Compound, Symmetry, Method, Remark, Formation energy [eV/atom]
AgInO2, P4/mmm, PBEsol+D3, doubtful: it includes the strain energy of another functional's geometry, -0.42